Simulation summary

[DFT-HSE06] intermetallic Ba2Au7Bi (P-4m2): calculated VBM–CBM gap = 0.00 eV
[DFT-r2SCAN] intermetallic Sc4MgRu3 (P4/mmm): imaginary part of the interband dielectric function at 0.5 eV = 48, imaginary part of the interband dielectric function at 0.75 eV = 34, imaginary part of the interband dielectric function at 1 eV = 17, imaginary part of the interband dielectric function at 1.25 eV = 11, imaginary part of the interband dielectric function at 1.5 eV = 12, imaginary part of the interband dielectric function at 2 eV = 16
[DFT-r2SCAN] rhombohedral NiS: imaginary part of the interband dielectric function at 3 eV = 8.2, imaginary part of the interband dielectric function at 5 eV = 6.1
[r²SCAN+U] Dy2NiMnO6 (P21/c): electron effective mass = 2.50 m0